Simulation summary

Q: What does HSE06 ΔSCF on r2SCAN+rVV10 geometries give for a Cl atom (in a molecule with no bond to the surface; bonded to 2 F) of intact adsorbed ClF3 on fluorinated monoclinic HfO2(-111), with 18.3 F per nm² (coverage 0.76 per nm²) (remark: its lab check passed, but had no case like this; the surface is metastable, as it has a lower form; partly dissociated, with a bond stretched by over 18%; a bond of the surface opens; less sure, as electrons probably drifted into a level that the hole pulls down; a charge-transfer final state, so the main line may lie higher; functionals disagree widely)?
A: The Cl 2p3/2 core-level binding energy (CLBE, from the surface's pre-adsorption vacuum level, aligned to one measured peak) is 213.09 eV.

Task: estimate the r2SCAN ΔSCF on r2SCAN+rVV10 geometries result for a Cl atom (bonded to Hf; accepting 2 H bonds from N; one of 4 alike) of intact adsorbed HfCl4 on TiN(111), with a full layer of NH in the places of the next N (coverage 1.08 per nm²) (remark: its lab check passed, but had no case like this; an idealized termination).
Answer: Cl 2p3/2 binding energy (referenced to the Fermi level, calibrated to one measured line) 198.06 eV

Task: estimate the r2SCAN ΔSCF on r2SCAN+rVV10 geometries result for a Cl atom (bonded to 2 Ga of the surface) of reacted SiHCl3 (split into Cl2HSi (on Ga and O) and Cl (on Ga)) on bare β-Ga2O3(010) (coverage 0.73 per nm²) (remark: its lab check passed, but had no case like this; the surface is metastable, as it has a lower form; other products may be lower).
Answer: Cl 2p3/2 core-level binding energy (CLBE, from the surface's pre-adsorption vacuum level, aligned to one measured peak) 205.47 eV

Q: What does r2SCAN ΔSCF on r2SCAN+rVV10 geometries give for a Cl atom (bonded to 3 Ta of the surface; one of 2 alike) of reacted HfCl4 (split into Cl2Hf (on Ta) and 2 × Cl (on Ta)) on bare θ-TaN(0001), ending in Ta (adsorbate coverage of 1.12 per nm²) (remark: its lab check passed, but had no case like this; the surface is metastable, as it has a lower form; other products may be lower)?
A: The Cl 2p3/2 binding energy (referenced to the Fermi level, calibrated to one measured line) is 200.24 eV.

Q: What does HSE06 ΔSCF on r2SCAN+rVV10 geometries give for a Cl atom (in Cl5Si2; bonded to Si; one of 5 alike) of the adsorbed product of the step N-H* + Si2Cl6 → N-Si(SiCl3)Cl2* + HCl (SiCl3 = trichlorosilyl) on α-cristobalite SiO2(101) with 4.9 NH2 per nm² (coverage 0.61 per nm²) (remark: its lab check passed, but had no case like this; one of several forms of this termination; the surface is metastable, as it has a lower form; the product may have lower forms)?
A: The Cl 2p3/2 core-level binding energy (CLBE, from the surface's pre-adsorption vacuum level, aligned to one measured peak) is 204.92 eV.

Task: estimate the PBEsol ΔSCF on r2SCAN+rVV10 geometries result for a Cl atom (bonded to Ge of the surface) of reacted BCl3 (split into BCl2HO (with OH from the slab, with no bond to the surface) and Cl (on Ge)) on Ge(100)-(2×1), with one OH and one H on each dimer, and every OH on the same side of the row (coverage 0.78 per nm²) (remark: its lab check passed, but had no case like this; other products may be lower).
Answer: Cl 2p3/2 core-level binding energy (CLBE, from the surface's pre-adsorption vacuum level, aligned to one measured peak) 203.25 eV

Task: estimate the HSE06 ΔSCF on r2SCAN+rVV10 geometries result for a Cl atom (bonded to Al of the surface) of reacted SiH2Cl2 (split into ClH2Si (on O) and Cl (on Al)) on bare a-Al2O3 surface (adsorbate coverage of 0.90 per nm²) (remark: its lab check passed, but had no case like this; one small patch, and a learned potential made the glass; other products may be lower).
Answer: Cl 2p3/2 core-level binding energy (CLBE, from the surface's pre-adsorption vacuum level, aligned to one measured peak) 204.33 eV

Task: estimate the HSE06 ΔSCF on r2SCAN+rVV10 geometries result for a surface Cl atom (bonded to Ge, and to Mg of the adsorbate; 0.2 Å below the adsorbate-free surface's top heavy atom) beside reacted MgCp2 (turned into C10H10ClMg (with Cl from the slab, on Cl and Si)) on Cl/Si0.5Ge0.5(100)-(2×1) with two Cl per dimer, one on each atom (adsorbate coverage of 0.82 per nm²) (remark: its lab check passed, but had no case like this; one random arrangement of the alloy; other products may be lower).
Answer: Cl 2p3/2 core-level binding energy (CLBE, from the surface's pre-adsorption vacuum level, aligned to one measured peak) 204.73 eV

Task: estimate the r2SCAN ΔSCF on r2SCAN+rVV10 geometries result for a Cl atom (in AlCl2; bonded to Al) of the adsorbed product of the step AlCl3 → AlCl2* + Cl* on adsorbate-free Al(111) (adsorbate coverage of 0.91 per nm²) (remark: its lab check passed, but had no case like this; the product may have lower forms).
Answer: Cl 2p3/2 binding energy (referenced to the Fermi level, calibrated to one measured line) 198.86 eV

Task: estimate the PBEsol ΔSCF on r2SCAN+rVV10 geometries result for a Cl atom (bonded to Zr; one of 4 alike) of intact adsorbed ZrCl4 on (OH + H)/AlN(10-10) (one Al-OH bond per top Al, one N-H bond per top N) (adsorbate coverage of 1.08 per nm²) (remark: its lab check passed, but had no case like this; the surface is metastable, as it has a lower form).
Answer: Cl 2p3/2 core-level binding energy (CLBE, from the surface's pre-adsorption vacuum level, aligned to one measured peak) 203.19 eV

Q: What does r2SCAN ΔSCF on r2SCAN+rVV10 geometries give for a Cl atom (in Cl4Ta; bonded to Ta, and to 2 Co of the surface; one of 2 alike) of the adsorbed product of the step TaCl5 → TaCl4* + Cl* on adsorbate-free Co(0001) (adsorbate coverage of 1.19 per nm²) (remark: its lab check passed, but had no case like this; the product may have lower forms)?
A: The Cl 2p3/2 binding energy (referenced to the Fermi level, calibrated to one measured line) is 199.02 eV.

Q: What does HSE06 ΔSCF on r2SCAN+rVV10 geometries give for a Cl atom (in BCl2; bonded to B; one of 2 alike) of reacted BCl3 (split into BCl2F (with F from the slab, with no bond to the surface) and Cl (on Si)) on Si(111), with one F on each top Si atom (coverage 0.87 per nm²) (remark: its lab check passed, but had no case like this; an idealized termination; other products may be lower)?
A: The Cl 2p3/2 core-level binding energy (CLBE, from the surface's pre-adsorption vacuum level, aligned to one measured peak) is 206.12 eV.